Simulation summary

| formula | space group | functional | result |
|---|---|---|---|
| triclinic C3H12CuN2O9S | P-1 | r2SCAN+rVV10 | per-atom electron population of the occupied C(2p) states 2.2; VBM-referenced center of mass of the occupied C 2p partial DOS -6.40 eV; per-atom electron population of the occupied O(2p) states 4.9; VBM-referenced center of mass of the occupied O 2p partial DOS -4.37 eV; per-atom electron population of the occupied S(3p) states 1.2; VBM-referenced center of mass of the occupied S 3p partial DOS -6.85 eV |
| orthorhombic BiPt3O6 | Cmmm | r2SCAN meta-GGA | per-atom electron population of the occupied O(2p) states 4.9; occupied O 2p band center relative to the Fermi level -5.63 eV |